Computed values

La on Al's site in Ga7AlAs8 (F-43m) (an ordered alloy) was studied in HSE06, where its nearest-neighbour distance dNN of La (neighbour: As), charge 0 equals 2.76 Å and its off-centre displacement of the La atom at charge 0 equals 1.10 Å.